DFT results

## Ag₂BiIn₃ (space group #42)
SevenNet-l3i5 (machine-learned potential) results
lowest optical-branch frequency at the BZ center (negative for an imaginary mode): 32.90 1/cm

## AgAl₃Co₂ (space group #123)
PBEsol results
lowest optical-branch frequency at the BZ center (negative for an imaginary mode): 76.83 1/cm

## CuPt₅ (space group #65)
PET-OMat-S (machine-learned potential) results
lowest optical-branch frequency at the BZ center (negative for an imaginary mode): 90.50 1/cm

## BiLuO₄ (space group #13)
PBEsol results
lowest optical-branch frequency at the BZ center (negative for an imaginary mode): 39.33 1/cm

## Al₂CaSe₄ (space group #97)
PET-MAD-S 1.6 (machine-learned potential) results
lowest optical-branch frequency at the BZ center (negative for an imaginary mode): 61.33 1/cm

## Ag₂CuSbTe₄ (space group #121)
SevenNet-l3i5 (machine-learned potential) results
lowest optical-branch frequency at the BZ center (negative for an imaginary mode): 26.50 1/cm

## AgAu₂Mg₄Rh (space group #166)
PET-MAD-S 1.6 (machine-learned potential) results
lowest optical-branch frequency at the BZ center (negative for an imaginary mode): 58.22 1/cm

## AgCaSr (space group #107)
PBEsol results
lowest optical-branch frequency at the BZ center (negative for an imaginary mode): 78.51 1/cm

## Ni₃Rh (space group #139)
SevenNet-l3i5 (machine-learned potential) results
lowest optical-branch frequency at the BZ center (negative for an imaginary mode): 154.2 1/cm

## Pb₅SSe₂Te₂ (space group #107)
PBEsol results
lowest optical-branch frequency at the BZ center (negative for an imaginary mode): -51.61 1/cm

## V7Co6 (space group R-3m)
PBEsol results
lowest optical-branch frequency at the BZ center (negative for an imaginary mode): 106.1 1/cm

## CoCuTi₂ (space group #225)
EAM (force field) results
lowest optical-branch frequency at the BZ center (negative for an imaginary mode): 177.7 1/cm

## AgNiZr₄ (space group #124)
PBEsol results
lowest optical-branch frequency at the BZ center (negative for an imaginary mode): 75.34 1/cm

## GaNi₂P (space group #14)
MACE-MPA-0 (machine-learned potential) results
lowest optical-branch frequency at the BZ center (negative for an imaginary mode): 92.12 1/cm

## O₄TiV (space group #51)
SevenNet-0 (machine-learned potential) results
lowest optical-branch frequency at the BZ center (negative for an imaginary mode): -125.6 1/cm

## Ca4SnP (space group P4/mmm)
PET-OMat-S (machine-learned potential) results
lowest optical-branch frequency at the BZ center (negative for an imaginary mode): 84.08 1/cm

## Ca₃Ga₂Ge₂ (space group #71)
MACE-MPA-0 (machine-learned potential) results
lowest optical-branch frequency at the BZ center (negative for an imaginary mode): 55.28 1/cm

## Ba2SnGe (space group Amm2)
LDA results
lowest optical-branch frequency at the BZ center (negative for an imaginary mode): 64.34 1/cm

## AtO₆RhSr (space group #149)
PBEsol results
lowest optical-branch frequency at the BZ center (negative for an imaginary mode): 107.0 1/cm

## TiAlN (space group I-4m2)
PET-MAD-S 1.6 (machine-learned potential) results
lowest optical-branch frequency at the BZ center (negative for an imaginary mode): 172.2 1/cm

## Co₂GaY₂ (space group #65)
PBEsol results
lowest optical-branch frequency at the BZ center (negative for an imaginary mode): 107.9 1/cm

## ordered Hf₀.₇₅Ti₀.₂₅Te₂ (space group #166)
rVV10 results
lowest optical-branch frequency at the BZ center (negative for an imaginary mode): 19.81 1/cm

## CoTeY₃ (space group #11)
PBEsol results
lowest optical-branch frequency at the BZ center (negative for an imaginary mode): 64.83 1/cm

## HfNbS₂Te₂ (space group #10)
rVV10 results
lowest optical-branch frequency at the BZ center (negative for an imaginary mode): 76.22 1/cm

## Mo₅Nb₄Ti (space group #123)
PBEsol results
lowest optical-branch frequency at the BZ center (negative for an imaginary mode): 45.17 1/cm

## Y2PdSe (space group R-3m)
PBEsol results
lowest optical-branch frequency at the BZ center (negative for an imaginary mode): 100.4 1/cm

## NiPdSrZn (space group #160)
PBEsol results
lowest optical-branch frequency at the BZ center (negative for an imaginary mode): 69.91 1/cm

## AlAs₃In₄P₂ (space group #8)
PBEsol results
lowest optical-branch frequency at the BZ center (negative for an imaginary mode): 47.00 1/cm

## GdNiAl (space group P-62m)
SevenNet-0 (machine-learned potential) results
lowest optical-branch frequency at the BZ center (negative for an imaginary mode): 78.06 1/cm

## Cu₇Zn₂ (space group #189)
PBEsol results
lowest optical-branch frequency at the BZ center (negative for an imaginary mode): 34.33 1/cm

## Ge₂LaNi₂Ti (space group #164)
PBEsol results
lowest optical-branch frequency at the BZ center (negative for an imaginary mode): 111.5 1/cm

## BiMg₄Pd₅ (space group #123)
MACE-MPA-0 (machine-learned potential) results
lowest optical-branch frequency at the BZ center (negative for an imaginary mode): 36.47 1/cm